Relaxed structures from a DFT study of a Si vacancy near the interface of nitrided SiO2 on Si0.75Ge0.25(110) strained to Si

They can include metastable forms and reference structures, such as a clean host or a free molecule. Learned potentials proposed many of the starting structures, and made any amorphous part.

A periodic cell (Ge24H4N8O68Si130, charge -1, net moment 1 μB), relaxed in r2SCAN:
234
Lattice="10.8886 0 0 0 11.5491 0 -0.7137 -0.4219 31.6983" pbc="T T T"
Si 1.349 7.777 0.533
Si 2.525 5.645 0.698
Si 7.763 1.776 0.878
Si 7.968 5.513 0.941
Si 6.693 7.492 0.92
Si 2.817 9.544 0.893
Si 6.548 11.343 0.938
Si 7.965 9.456 1.035
Si 1.245 11.353 1.004
Si 2.352 1.888 1.098
Si 1.074 3.856 1.114
Si 6.515 3.702 1.157
Ge 10.798 7.607 2.634
Si 9.316 1.786 2.735
Si 3.776 5.724 2.771
Si 9.318 5.697 2.845
Ge 5.31 7.535 2.88
Si 3.959 9.501 2.908
Si 9.347 9.513 2.914
Si 5.232 11.43 2.892
Si 10.718 11.42 2.903
Si 3.792 1.748 2.956
Ge 5.106 3.748 3.014
Si 10.601 3.76 2.967
Si 7.953 1.815 4.705
Si 1.138 7.565 4.747
Si 1.147 3.765 4.826
Si 2.508 5.678 4.773
Si 7.988 5.682 4.805
Ge 2.517 9.498 4.819
Si 6.596 11.46 4.809
Ge 2.471 1.79 4.908
Si 6.62 3.757 4.858
Si 6.601 7.551 4.876
Ge 7.977 9.497 4.87
Si 1.093 11.416 4.87
Ge 9.279 1.808 6.723
Si 9.327 5.695 6.739
Si 10.706 7.585 6.728
Si 5.279 3.779 6.785
Ge 10.722 3.773 6.804
Si 3.859 5.658 6.759
Si 5.225 7.571 6.776
Si 3.899 9.506 6.782
Si 9.332 9.488 6.834
Si 5.274 11.413 6.773
Si 10.654 11.404 6.785
Ge 3.911 1.823 6.858
Si 7.909 1.822 8.708
Ge 7.944 5.666 8.686
Si 1.183 7.562 8.681
Si 6.553 7.603 8.723
Si 2.529 9.478 8.699
Si 7.957 9.498 8.742
Ge 1.156 11.432 8.724
Si 6.609 11.424 8.713
Si 2.518 1.83 8.795
Si 6.535 3.746 8.75
Si 1.2 3.754 8.768
Ge 2.659 5.659 8.892
Si 9.299 1.8 10.616
Si -0.163 7.629 10.623
Si 5.211 7.567 10.64
Si 3.842 9.45 10.648
Si -0.228 -0.12 10.673
Ge 5.215 -0.126 10.678
Si 3.855 1.859 10.713
Si -0.184 3.679 10.651
Ge 5.064 3.924 10.657
Ge 9.372 5.663 10.659
Si 9.323 9.508 10.661
Ge 2.656 5.644 12.217
Si 7.918 1.812 12.52
Si 1.192 3.736 12.549
Si 6.546 3.713 12.537
Si 1.182 7.563 12.549
Si 1.175 -0.129 12.57
Si 2.516 1.787 12.644
Ge 7.927 5.658 12.627
Si 6.539 7.594 12.563
Si 2.516 9.495 12.585
Ge 7.963 9.509 12.636
Si 6.582 -0.093 12.653
Si -0.213 3.759 14.431
Ge 3.902 5.653 14.375
Ge -0.179 -0.145 14.532
Ge 9.288 1.822 14.475
Si 5.23 3.681 14.465
Si 9.345 5.671 14.55
Si -0.187 7.581 14.494
Si 5.25 7.628 14.509
Si 3.901 9.55 14.507
Si 5.283 -0.117 14.635
Si 3.866 1.772 14.602
Si 9.336 9.482 14.603
Si 1.114 3.736 16.329
Si 2.517 5.599 16.312
Si 6.536 3.697 16.38
Ge 1.278 7.612 16.388
Si 6.662 7.662 16.396
Si 2.581 9.594 16.441
Si 1.107 -0.127 16.544
Si 2.426 1.82 16.498
Ge 7.937 1.795 16.51
Ge 7.914 5.646 16.486
Si 8.082 9.511 16.61
Si 6.596 -0.196 16.652
Si 3.924 5.648 18.148
Si 5.222 7.572 18.194
Si 5.216 3.725 18.284
Si -0.152 3.785 18.273
Si 9.433 5.707 18.303
Si 3.748 1.79 18.431
Si 9.35 1.88 18.425
Si -0.009 7.511 18.353
Si 3.801 9.391 18.442
Si -0.244 -0.066 18.518
Si 5.086 -0.1 18.54
Si 9.48 9.388 18.584
O 0.96 3.986 19.498
O 6.335 4.01 19.505
H 8.5 1.948 19.648
O 3.198 5.856 19.621
O 2.746 8.922 19.645
O 5.964 7.465 19.664
O 0.726 0.223 19.822
O 9.06 5.935 19.925
N 0.652 7.102 19.971
O 8.629 9.049 19.969
O 5.635 0.41 20.073
N 3.164 1.424 20.103
Si 1.853 8.082 20.731
Si 1.666 1.052 20.834
Si 10.288 6.348 20.944
Si 4.622 1.295 21.034
Si 1.056 3.92 21.119
Si 6.005 4.048 21.097
Si 3.448 5.693 21.215
Si 5.923 7.144 21.241
O 4.968 2.847 21.333
O 0.897 2.348 21.477
N 5.193 5.557 21.516
Si 8.549 8.469 21.487
O 2.52 4.43 21.64
O 1.11 9.247 21.596
O 7.427 7.33 21.731
N -0.212 4.89 21.803
O 7.344 3.584 21.908
N 2.827 7.172 21.89
O 9.84 7.578 21.916
O 2.006 0.127 22.106
O 5.147 8.308 22.076
O 8.303 9.769 22.396
O 4.673 0.657 22.515
O 8.247 0.919 22.532
Si 1.718 10.229 22.719
Si 7.811 2.442 22.988
Si 3.812 8.133 22.973
O 3.09 9.552 23.253
Si 8.051 11.039 23.336
Si 10.02 4.514 23.364
O 9.185 3.111 23.565
Si 5.516 0.769 23.892
O 6.483 2.12 23.931
O 8.994 5.669 23.851
O 0.678 10.419 23.91
O 6.544 11.058 23.945
O 0.481 4.482 24.276
O 4.237 7.572 24.441
O 9.066 10.88 24.578
O 6.755 6.853 24.72
O 4.423 0.686 25.097
Si -0.329 10.632 25.123
Si 8.168 6.172 25.153
Si 5.336 6.991 25.486
Si 0.928 5.198 25.646
O 0.794 6.834 25.609
O 4.826 5.535 25.915
O 9.05 7.316 25.876
O 0.062 0.415 25.963
O 2.397 4.653 26.06
H 7.889 5.048 26.055
O -0.205 9.32 26.073
Si -0.365 7.734 26.364
Si 4.146 -0.062 26.509
O 4.987 10.129 26.507
O -0.232 4.769 26.697
Si 3.834 4.699 26.844
O 5.555 7.751 26.915
O 2.621 11.062 26.917
O 4.646 3.305 27.057
Si -0.424 0.808 27.455
O 8.98 0.161 27.603
Si 5.631 9.19 27.642
O 4.725 0.827 27.717
O -0.439 2.389 27.702
O 7.157 9.682 27.863
O -0.269 7.461 27.957
Si -0.172 3.936 28.065
Si 4.845 2.306 28.322
O 3.587 5.337 28.318
Si 1.908 10.738 28.356
O 0.628 0.154 28.508
O 1.497 9.195 28.61
Si 8.215 10.667 28.575
O 1.288 4.161 28.696
O 9.632 4.545 29.097
O 4.815 9.232 29.071
O 6.202 2.289 29.2
Si 0.7 7.886 29.177
O 9.358 9.739 29.238
O 3.635 2.706 29.297
Si 2.329 5.221 29.349
O 1.766 6.718 29.457
O 2.974 11.059 29.548
O 7.446 -0.002 29.689
O 8.604 2.396 29.982
Si 7.264 1.531 30.199
Si 4.01 10.017 30.265
Si 9.148 3.835 30.468
H 2.701 0.982 30.742
N -0.095 8.036 30.71
Si 9.685 9.353 30.771
Si 3.433 3.104 30.854
N 2.65 4.652 30.933
O 8.1 4.802 31.228
O 4.989 10.894 31.199
O 3.128 9.074 31.256
N 2.621 1.737 31.416
O -0.494 3.484 31.407
H 5.087 7.111 31.423
O 4.884 3.348 31.498
O 8.291 8.949 31.456
O -0.555 10.673 31.467

A periodic cell (Ge24H4N8O68Si130), relaxed in r2SCAN:
234
Lattice="10.8886 0 0 0 11.5491 0 -0.7137 -0.4219 31.6983" pbc="T T T"
Si 1.35 7.731 0.521
Si 2.522 5.598 0.683
Si 7.759 1.722 0.866
Si 7.964 5.46 0.946
Si 6.686 7.436 0.94
Si 2.819 9.493 0.887
Si 6.548 11.29 0.94
Si 7.958 9.399 1.044
Si 1.248 11.3 1.001
Si 2.355 1.836 1.09
Si 6.508 3.646 1.143
Si 1.074 3.806 1.103
Ge 10.801 7.548 2.633
Si 9.318 1.716 2.712
Si 9.32 5.641 2.846
Si 3.773 5.663 2.754
Si 10.591 3.695 2.949
Ge 5.304 7.473 2.905
Si 3.953 9.438 2.911
Si 9.345 9.445 2.922
Si 5.235 11.359 2.9
Si 10.717 11.351 2.9
Si 3.784 1.675 2.958
Ge 5.094 3.68 2.994
Si 7.958 1.733 4.677
Si 2.489 5.602 4.736
Si 1.129 3.693 4.806
Si 6.641 3.68 4.806
Si 7.99 5.621 4.803
Si 1.134 7.5 4.756
Ge 2.515 9.432 4.827
Si 6.607 11.377 4.814
Ge 2.446 1.71 4.906
Si 6.594 7.479 4.91
Ge 7.992 9.405 4.89
Si 1.063 11.33 4.885
Ge 9.272 1.729 6.698
Si 5.301 3.694 6.712
Si 3.874 5.564 6.679
Ge 3.91 1.753 6.836
Ge 10.692 3.704 6.773
Si 9.314 5.644 6.751
Si -0.132 7.484 6.78
Si 5.206 7.494 6.814
Si 3.898 9.442 6.793
Si 5.28 11.345 6.771
Si 10.606 11.295 6.802
Si 9.299 9.357 6.9
Si 7.937 1.758 8.692
Si 1.182 3.658 8.714
Si 6.568 3.675 8.663
Ge 7.919 5.634 8.702
Si 1.285 7.445 8.743
Si 2.545 9.416 8.723
Ge 1.125 11.344 8.718
Si 6.62 11.366 8.71
Si 2.491 1.73 8.755
Ge 2.769 5.431 8.822
Si 7.866 9.37 8.81
Si 6.379 7.46 8.872
Ge 4.994 3.888 10.44
Si 9.316 1.83 10.609
Si -0.144 3.713 10.633
Si -0.134 7.62 10.631
Ge 5.244 -0.135 10.671
Si 10.644 -0.118 10.673
Si 3.831 1.812 10.665
Ge 9.371 5.672 10.66
Si 3.823 9.48 10.694
Si 9.319 9.494 10.664
Si 4.94 7.421 10.891
Ge 2.835 5.974 12.324
Si 6.45 3.822 12.447
Si 7.874 1.907 12.463
Si 1.341 3.907 12.455
Si 1.15 -0.009 12.573
Si 6.595 -0.033 12.648
Si 2.544 1.882 12.625
Ge 7.909 5.711 12.617
Si 6.513 7.645 12.627
Si 1.175 7.714 12.581
Ge 7.956 9.547 12.635
Si 2.506 9.639 12.62
Ge 9.296 1.966 14.407
Si 5.233 3.753 14.445
Si -0.131 3.886 14.36
Ge -0.211 -0.044 14.516
Si 9.347 5.737 14.535
Ge 3.961 5.761 14.487
Si -0.195 7.657 14.515
Si 3.908 9.637 14.534
Si 5.302 -0.041 14.636
Si 3.875 1.843 14.597
Si 5.29 7.731 14.603
Si 9.329 9.561 14.606
Si 1.121 3.805 16.313
Si 2.503 5.677 16.35
Si 6.544 3.771 16.366
Ge 1.277 7.694 16.4
Si 2.566 9.684 16.449
Si 1.081 -0.039 16.533
Si 2.432 1.889 16.491
Ge 7.973 1.896 16.475
Ge 7.933 5.709 16.486
Si 6.707 7.745 16.46
Si 6.628 -0.104 16.643
Si 8.11 9.599 16.63
Si 3.937 5.713 18.162
Si 5.229 7.643 18.22
Si -0.137 3.843 18.269
Si 5.219 3.785 18.279
Si 9.453 5.765 18.302
Si 3.75 1.849 18.431
Si 9.355 1.952 18.416
Si 0 7.576 18.367
Si 3.801 9.462 18.439
Si -0.248 0.002 18.528
Si 5.104 -0.028 18.531
Si 9.495 9.455 18.603
O 0.98 4.028 19.488
O 6.336 4.064 19.5
H 8.468 2.039 19.61
O 3.21 5.904 19.629
O 2.762 8.973 19.644
O 5.925 7.551 19.705
O 0.737 0.278 19.817
O 9.073 5.988 19.918
N 0.667 7.151 19.971
O 8.632 9.094 19.97
O 5.651 0.473 20.062
N 3.172 1.464 20.096
Si 1.871 8.131 20.735
Si 1.677 1.096 20.839
Si 10.3 6.392 20.945
Si 4.631 1.342 21.032
Si 1.067 3.965 21.116
Si 6.009 4.091 21.099
Si 3.459 5.739 21.225
O 4.963 2.898 21.32
Si 5.923 7.193 21.276
O 0.907 2.393 21.472
N 5.201 5.6 21.524
Si 8.557 8.508 21.49
O 2.528 4.475 21.639
O 1.123 9.295 21.591
O 7.441 7.363 21.725
N -0.207 4.928 21.793
O 7.343 3.607 21.901
N 2.84 7.22 21.892
O 9.854 7.623 21.913
O 2.018 0.166 22.105
O 5.165 8.344 22.138
O 8.309 9.804 22.397
O 4.681 0.696 22.507
O 8.247 0.946 22.535
Si 1.722 10.271 22.726
Si 7.807 2.468 22.99
Si 3.81 8.167 23.005
O 3.086 9.586 23.275
Si 8.052 11.068 23.344
Si 10.019 4.54 23.355
O 9.183 3.139 23.554
O 8.994 5.697 23.833
Si 5.514 0.791 23.894
O 6.478 2.145 23.932
O 0.665 10.456 23.899
O 6.541 11.082 23.942
O 0.481 4.492 24.262
O 4.212 7.577 24.465
O 9.059 10.901 24.589
O 6.74 6.853 24.71
O 4.417 0.679 25.094
Si 8.158 6.178 25.141
Si -0.333 10.637 25.125
Si 5.324 6.977 25.487
Si 0.924 5.187 25.645
O 0.786 6.822 25.611
O 4.821 5.513 25.901
O 9.039 7.313 25.879
O 0.068 0.406 25.979
H 7.884 5.038 26.025
O 2.392 4.638 26.057
O -0.205 9.31 26.054
Si -0.372 7.727 26.358
Si 4.146 -0.083 26.502
O 4.979 10.103 26.497
O -0.237 4.745 26.691
Si 3.833 4.678 26.835
O 5.549 7.723 26.921
O 2.621 11.046 26.922
O 4.642 3.282 27.049
Si -0.423 0.787 27.47
O 8.984 0.132 27.614
Si 5.626 9.167 27.635
O 4.737 0.8 27.709
O -0.446 2.367 27.717
O 7.153 9.656 27.851
O -0.273 7.45 27.952
Si -0.177 3.916 28.061
Si 4.843 2.281 28.311
O 3.589 5.31 28.314
Si 1.909 10.716 28.359
O 0.628 0.13 28.523
O 1.5 9.172 28.615
Si 8.209 10.635 28.573
O 1.285 4.138 28.689
O 9.63 4.521 29.101
O 4.815 9.205 29.068
O 6.197 2.267 29.197
Si 0.701 7.859 29.171
O 9.341 9.702 29.248
O 3.628 2.668 29.286
Si 2.33 5.193 29.339
O 1.765 6.689 29.456
O 2.975 11.03 29.556
O 7.43 -0.037 29.684
O 8.599 2.36 29.982
Si 7.256 1.497 30.186
Si 4.007 9.979 30.262
Si 9.148 3.798 30.464
H 2.716 0.94 30.743
N -0.097 7.997 30.708
Si 3.431 3.066 30.841
Si 9.676 9.308 30.775
N 2.649 4.614 30.924
O 8.104 4.758 31.241
O 4.983 10.847 31.209
O 3.129 9.029 31.254
N 2.628 1.696 31.417
O -0.491 3.435 31.398
O 4.886 3.312 31.482
H 5.057 7.053 31.461
O 8.292 8.891 31.474
O -0.565 10.626 31.478

A periodic cell (Ge24H4N8O68Si130, charge +1, net moment 1 μB), relaxed in r2SCAN:
234
Lattice="10.8886 0 0 0 11.5491 0 -0.7137 -0.4219 31.6983" pbc="T T T"
Si 1.347 7.777 0.524
Si 2.515 5.642 0.702
Si 7.757 1.771 0.883
Si 7.955 5.506 0.946
Si 6.678 7.485 0.932
Si 2.811 9.544 0.892
Si 6.542 11.339 0.938
Si 7.952 9.447 1.041
Si 1.232 11.348 1.008
Si 2.334 1.885 1.096
Si 1.064 3.857 1.119
Si 6.507 3.692 1.17
Ge 10.793 7.602 2.629
Si 9.307 1.783 2.74
Si 3.767 5.719 2.794
Si 9.314 5.694 2.85
Ge 5.296 7.532 2.893
Si 3.95 9.5 2.913
Si 9.339 9.505 2.92
Si 5.223 11.426 2.895
Si 10.706 11.415 2.911
Si 3.779 1.742 2.957
Ge 5.092 3.741 3.026
Si 10.594 3.755 2.975
Si 7.943 1.811 4.709
Si 1.125 7.565 4.745
Si 1.14 3.755 4.834
Si 2.491 5.673 4.802
Si 7.979 5.678 4.807
Ge 2.508 9.493 4.821
Si 6.588 11.455 4.809
Ge 2.463 1.776 4.913
Si 6.611 3.755 4.862
Si 6.592 7.545 4.885
Ge 7.963 9.493 4.87
Si 1.075 11.408 4.881
Ge 9.267 1.799 6.724
Si 9.315 5.693 6.741
Si 10.679 7.591 6.713
Si 5.271 3.764 6.793
Ge 10.7 3.763 6.797
Si 3.873 5.658 6.787
Si 5.226 7.575 6.796
Si 3.894 9.506 6.781
Si 9.302 9.483 6.842
Si 5.285 11.399 6.781
Si 10.639 11.394 6.801
Ge 3.913 1.807 6.857
Si 7.92 1.806 8.72
Si 6.559 3.743 8.732
Ge 7.95 5.669 8.701
Si 1.141 7.609 8.665
Si 6.542 7.587 8.747
Si 2.547 9.482 8.707
Ge 1.16 11.425 8.724
Si 6.62 11.413 8.729
Si 2.529 1.817 8.792
Si 1.157 3.702 8.767
Ge 2.502 5.657 8.836
Si 7.964 9.473 8.779
Si 9.306 1.783 10.629
Si -0.131 7.59 10.644
Si -0.204 -0.128 10.678
Ge 5.243 -0.123 10.691
Si 3.84 1.806 10.728
Si -0.186 3.675 10.665
Ge 5.202 3.744 10.719
Ge 9.371 5.654 10.675
Si 5.231 7.613 10.715
Si 3.859 9.497 10.658
Si 9.353 9.506 10.695
Ge 3.766 5.744 11.062
Si 1.155 -0.132 12.593
Si 7.969 1.771 12.551
Si 1.127 3.647 12.59
Si 6.631 3.68 12.597
Ge 7.946 5.669 12.645
Si 1.194 7.611 12.58
Si 6.6 7.636 12.595
Si 2.551 9.499 12.603
Si 6.593 -0.094 12.673
Si 2.534 1.771 12.67
Ge 8.007 9.526 12.659
Ge 3.87 5.687 14.162
Si 5.206 3.683 14.426
Ge 9.284 1.798 14.519
Si -0.231 3.74 14.471
Si -0.158 7.555 14.517
Si 5.251 7.645 14.484
Si 3.91 9.57 14.527
Ge -0.159 -0.152 14.568
Si 3.87 1.768 14.624
Si 9.346 5.665 14.57
Si 9.357 9.488 14.618
Si 5.301 -0.112 14.652
Si 2.529 5.604 16.198
Si 1.129 3.744 16.334
Si 6.5 3.735 16.363
Ge 1.293 7.612 16.408
Si 6.648 7.659 16.39
Si 2.431 1.822 16.514
Ge 7.899 1.805 16.518
Ge 7.908 5.655 16.495
Si 2.586 9.598 16.451
Si 1.115 -0.123 16.57
Si 8.082 9.503 16.613
Si 6.59 -0.196 16.669
Si 3.934 5.655 18.1
Si 5.218 7.583 18.192
Si 5.206 3.722 18.283
Si -0.151 3.797 18.272
Si 9.427 5.714 18.311
Si 3.744 1.792 18.448
Si 9.334 1.902 18.42
Si -0.009 7.511 18.367
Si -0.262 -0.054 18.527
Si 3.792 9.397 18.456
Si 5.081 -0.103 18.561
Si 9.476 9.388 18.595
O 0.944 3.987 19.498
O 6.332 4.019 19.483
O 3.185 5.854 19.561
O 5.973 7.469 19.644
O 2.716 8.932 19.628
H 8.5 1.982 19.652
O 0.703 0.25 19.821
O 9.057 5.935 19.924
N 0.642 7.106 19.973
O 8.627 9.044 19.968
O 5.63 0.409 20.08
N 3.157 1.415 20.101
Si 1.839 8.094 20.736
Si 1.656 1.059 20.844
Si 4.616 1.298 21.046
Si 10.279 6.351 20.958
Si 1.047 3.929 21.125
Si 6.002 4.053 21.085
Si 3.441 5.704 21.17
Si 5.92 7.15 21.228
O 4.957 2.857 21.298
O 0.896 2.357 21.48
N 5.183 5.565 21.475
Si 8.54 8.476 21.498
O 2.522 4.44 21.602
O 1.095 9.257 21.595
O 7.424 7.329 21.718
N -0.217 4.896 21.808
O 7.336 3.583 21.891
N 2.829 7.177 21.857
O 9.835 7.587 21.918
O 5.141 8.316 22.047
O 2.002 0.124 22.099
O 8.284 9.782 22.387
O 4.664 0.674 22.525
O 8.238 0.926 22.529
Si 1.709 10.231 22.727
Si 7.803 2.449 22.988
Si 3.814 8.133 22.96
O 3.085 9.547 23.237
Si 8.043 11.049 23.341
Si 10.014 4.52 23.377
O 9.176 3.12 23.56
Si 5.51 0.783 23.907
O 6.473 2.136 23.927
O 8.992 5.679 23.853
O 0.678 10.43 23.918
O 6.536 11.071 23.948
O 0.48 4.484 24.278
O 4.241 7.566 24.418
O 9.063 10.879 24.573
O 6.751 6.851 24.722
O 4.416 0.7 25.108
Si -0.335 10.633 25.132
Si 8.162 6.171 25.162
Si 5.329 6.99 25.483
O 0.789 6.83 25.614
Si 0.924 5.195 25.655
O 4.809 5.539 25.914
O 9.044 7.311 25.89
O 0.049 0.414 25.975
O 2.388 4.645 26.074
H 7.884 5.039 26.053
O -0.21 9.317 26.074
Si -0.369 7.731 26.369
Si 4.139 -0.051 26.52
O 4.972 10.136 26.511
O -0.239 4.765 26.701
Si 3.828 4.702 26.852
O 5.54 7.756 26.909
O 2.613 11.08 26.931
O 4.647 3.314 27.071
Si -0.436 0.808 27.467
O 8.966 0.164 27.616
Si 5.618 9.192 27.64
O 4.73 0.831 27.729
O -0.447 2.389 27.72
O 7.143 9.682 27.87
O -0.265 7.459 27.964
Si -0.183 3.938 28.072
Si 4.842 2.312 28.331
O 3.576 5.34 28.328
Si 1.899 10.746 28.365
O 0.612 0.151 28.524
O 1.498 9.199 28.625
Si 8.201 10.666 28.58
O 1.272 4.169 28.718
O 9.616 4.547 29.103
O 4.804 9.234 29.075
O 6.195 2.297 29.222
Si 0.701 7.888 29.18
O 9.341 9.735 29.249
O 3.63 2.708 29.309
Si 2.321 5.225 29.357
O 1.764 6.723 29.489
O 2.962 11.067 29.564
O 7.435 -0.007 29.704
O 8.604 2.39 30.005
Si 7.26 1.528 30.199
Si 4.002 10.02 30.264
Si 9.134 3.84 30.471
H 2.69 0.978 30.747
N -0.101 8.038 30.718
Si 9.67 9.347 30.776
Si 3.422 3.101 30.861
N 2.643 4.651 30.949
O 8.082 4.8 31.238
O 4.98 10.894 31.209
O 3.128 9.078 31.27
N 2.61 1.732 31.425
O -0.512 3.505 31.426
H 5.056 7.101 31.448
O 4.866 3.342 31.526
O 8.285 8.928 31.475
O -0.58 10.666 31.489

A periodic cell (Ge24H4N8O68Si130, charge +3, net moment 1 μB), relaxed in r2SCAN:
234
Lattice="10.8886 0 0 0 11.5491 0 -0.7137 -0.4219 31.6983" pbc="T T T"
Si 1.352 7.775 0.482
Si 2.533 5.637 0.655
Si 7.771 1.769 0.854
Si 7.955 5.51 0.907
Si 6.671 7.488 0.892
Si 2.818 9.544 0.865
Si 6.548 11.347 0.907
Si 7.951 9.444 1.004
Si 1.224 11.344 0.975
Si 2.335 1.877 1.063
Si 6.515 3.689 1.134
Si 1.065 3.862 1.086
Ge 10.794 7.604 2.587
Si 9.306 1.782 2.709
Si 3.779 5.718 2.734
Si 9.315 5.699 2.813
Si 3.777 1.744 2.929
Si 10.592 3.752 2.941
Ge 5.3 7.535 2.857
Si 3.947 9.506 2.892
Si 9.336 9.509 2.886
Si 5.233 11.424 2.872
Si 10.705 11.413 2.881
Ge 5.101 3.736 2.993
Si 7.953 1.811 4.681
Si 2.476 5.675 4.713
Si 1.121 7.576 4.707
Si 1.135 3.758 4.797
Si 6.619 3.751 4.824
Si 7.982 5.676 4.768
Si 6.599 7.553 4.846
Ge 2.504 9.5 4.796
Ge 7.976 9.488 4.84
Si 6.591 11.459 4.791
Ge 2.455 1.775 4.882
Si 1.063 11.41 4.854
Ge 9.261 1.802 6.708
Si 5.275 3.755 6.745
Si 3.895 5.66 6.662
Si 9.311 5.7 6.712
Si 5.223 7.587 6.744
Si 10.688 7.58 6.683
Ge 3.899 1.814 6.824
Ge 10.698 3.774 6.761
Si 3.886 9.515 6.753
Si 9.299 9.481 6.828
Si 5.272 11.408 6.75
Si 10.631 11.392 6.783
Ge 2.457 5.668 8.585
Ge 1.128 -0.113 8.717
Si 7.912 1.804 8.709
Si 6.552 3.755 8.694
Ge 7.956 5.667 8.675
Si 1.129 7.643 8.676
Si 6.517 7.564 8.707
Si 2.534 9.505 8.678
Si 6.594 11.419 8.697
Si 2.522 1.81 8.766
Si 1.157 3.697 8.764
Si 7.927 9.479 8.754
Si 9.29 1.8 10.619
Si -0.188 7.635 10.63
Si -0.238 -0.123 10.675
Ge 5.243 -0.135 10.68
Si 3.811 1.83 10.714
Si -0.203 3.686 10.656
Ge 5.193 3.782 10.662
Ge 9.358 5.669 10.66
Si 5.198 7.578 10.663
Si 3.796 9.46 10.653
Si 9.297 9.515 10.664
Si 7.923 1.793 12.526
Si 1.187 3.707 12.541
Ge 2.575 5.681 12.461
Si 1.146 -0.113 12.58
Si 6.57 3.723 12.599
Ge 7.948 5.66 12.646
Si 1.158 7.636 12.553
Si 6.524 7.566 12.601
Si 2.521 9.534 12.614
Ge 7.945 9.501 12.637
Si 6.569 -0.095 12.675
Si 2.524 1.777 12.672
Ge -0.193 -0.149 14.543
Ge 9.281 1.833 14.492
Si 5.237 3.659 14.509
Si -0.209 3.768 14.455
Ge 3.961 5.662 14.473
Si -0.182 7.577 14.528
Si 3.899 9.567 14.534
Si 3.859 1.766 14.634
Si 9.345 5.678 14.578
Si 5.265 7.654 14.558
Si 9.319 9.481 14.617
Si 5.291 -0.113 14.664
Si 1.109 3.73 16.354
Si 6.55 3.702 16.413
Si 2.497 5.595 16.356
Ge 1.278 7.627 16.418
Si 6.674 7.674 16.439
Si 2.426 1.807 16.529
Ge 7.956 1.797 16.543
Ge 7.924 5.646 16.517
Si 2.578 9.603 16.461
Si 1.083 -0.124 16.562
Si 8.099 9.513 16.641
Si 6.602 -0.187 16.674
Si 3.928 5.653 18.185
Si 5.233 7.581 18.234
Si 5.242 3.726 18.321
Si -0.143 3.779 18.312
Si 9.438 5.71 18.335
Si 0.006 7.505 18.396
Si 3.738 1.809 18.469
Si 9.348 1.882 18.468
Si 3.786 9.403 18.471
Si -0.243 -0.07 18.555
Si 5.099 -0.097 18.571
Si 9.482 9.386 18.625
O 0.973 3.993 19.51
O 6.353 4.04 19.518
O 3.203 5.836 19.64
O 2.739 8.902 19.641
H 8.469 1.949 19.668
O 5.952 7.489 19.695
O 0.754 0.222 19.818
O 9.063 5.936 19.937
N 0.657 7.1 19.991
O 8.629 9.027 19.981
O 5.651 0.429 20.07
N 3.177 1.414 20.108
Si 1.857 8.083 20.769
Si 1.677 1.047 20.858
Si 10.287 6.343 20.979
Si 4.639 1.304 21.059
Si 1.06 3.922 21.147
Si 6.021 4.059 21.128
O 4.963 2.865 21.3
Si 3.454 5.691 21.25
Si 5.922 7.155 21.284
O 0.9 2.343 21.468
N 5.199 5.564 21.529
Si 8.551 8.473 21.523
O 1.117 9.261 21.601
O 2.527 4.424 21.654
O 7.436 7.325 21.74
N -0.217 4.881 21.809
O 7.351 3.572 21.917
N 2.836 7.174 21.904
O 9.85 7.586 21.929
O 2.037 0.119 22.107
O 5.145 8.319 22.1
O 8.303 9.784 22.397
O 4.692 0.667 22.523
O 8.25 0.917 22.549
Si 1.718 10.234 22.746
Si 7.819 2.437 23.018
Si 3.815 8.136 23.013
O 3.081 9.547 23.28
Si 10.023 4.51 23.39
Si 8.051 11.042 23.364
O 9.193 3.107 23.581
Si 5.522 0.773 23.919
O 6.483 2.126 23.946
O 9.001 5.671 23.853
O 0.658 10.453 23.902
O 6.54 11.057 23.959
O 0.505 4.481 24.262
O 4.24 7.557 24.46
O 9.058 10.866 24.602
O 6.767 6.86 24.717
O 4.414 0.689 25.102
Si -0.329 10.64 25.139
Si 8.179 6.181 25.162
Si 5.353 6.978 25.498
Si 0.95 5.201 25.634
O 0.815 6.836 25.587
O 4.855 5.515 25.911
O 9.069 7.33 25.867
O 0.057 0.425 25.973
O 2.413 4.652 26.053
H 7.903 5.06 26.067
O -0.172 9.323 26.076
Si -0.341 7.735 26.346
Si 4.136 -0.068 26.509
O 4.934 10.098 26.493
O -0.22 4.774 26.675
Si 3.851 4.687 26.831
O 5.567 7.735 26.927
O 2.604 11.097 26.927
O 4.648 3.284 27.045
Si -0.433 0.821 27.461
O 8.967 0.181 27.608
Si 5.616 9.186 27.627
O 4.758 0.799 27.718
O -0.442 2.401 27.715
O 7.131 9.709 27.842
O -0.235 7.445 27.941
Si -0.173 3.95 28.045
Si 4.85 2.287 28.302
O 3.601 5.326 28.31
Si 1.893 10.757 28.355
O 0.604 0.156 28.526
O 1.508 9.207 28.624
Si 8.202 10.671 28.555
O 1.279 4.181 28.699
O 9.626 4.564 29.077
O 4.811 9.235 29.069
O 6.199 2.292 29.204
Si 0.723 7.883 29.154
O 9.335 9.722 29.216
O 3.634 2.681 29.281
Si 2.34 5.229 29.325
O 1.794 6.73 29.487
O 2.959 11.076 29.557
O 7.455 -0.012 29.705
O 8.61 2.4 29.985
Si 7.273 1.529 30.165
Si 4.006 10.03 30.241
Si 9.136 3.854 30.434
H 2.67 0.978 30.711
N -0.096 8.03 30.691
Si 9.67 9.336 30.738
Si 3.428 3.088 30.823
N 2.658 4.643 30.919
O 8.082 4.813 31.207
O 4.981 10.909 31.191
O 3.143 9.087 31.262
N 2.607 1.727 31.398
O -0.517 3.522 31.406
H 5.043 7.093 31.415
O 4.87 3.322 31.5
O 8.292 8.915 31.453
O -0.582 10.653 31.462
